Calculated properties

GGA-PBEsol predicts that Mg3ZnSe4 [P-43m, no. 215] (on the lattice of ZnCd3Se4) has a bulk modulus of 41 GPa. GGA-PBEsol gives NaYGe2O6 [P4/mmm, no. 123] (at 4 GPa) (remark: doubtful) a hole mass (harmonic mean over directions) of 1.998 m_e. GGA-PBEsol predicts that Ca2NbSnO6 [P4/mmm] has a formation energy of -2.50 eV per atom. GGA-PBE gives Ge3Sn [P-3m1] (+1.6% biaxial strain in the (0001) plane) a lowest optical phonon at the zone centre (negative if imaginary) of 37.33 cm⁻¹. GGA-PBE predicts that Ta2NbCN2 [Cm] (Cm order with 56% unlike pairs) has a volume of 11.8 Å³ per atom. PET-OMat-S (machine-learned potential) predicts that CdHgSeTe [P3m1, no. 156] (remark: without LO-TO splitting) has a highest zone-center phonon frequency of 148 cm⁻¹. GFN1-xTB (tight binding) predicts that 2H-SiGe has a shear modulus (Hill average) of 37.59 GPa, a Young's modulus (Hill average) of 96.75 GPa, an energy relative to the Pmma structure of 30.22 meV/atom, a Poisson's ratio (Hill average) of 0.287 and a Vickers hardness (empirical estimate) of 5.676 GPa. PBE+D3(BJ) gives Mo4SSe7 [P3m1, no. 156] a lattice constant a of 3.259 Å, a lattice constant c of 25.26 Å, a density of 6.925 g/cm³, a mean distance to the nearest neighbour of 2.505 Å, a shortest distance from Se to its first shell of neighbours of 2.522 Å and a longest distance from Se to its first shell of neighbours of 2.531 Å.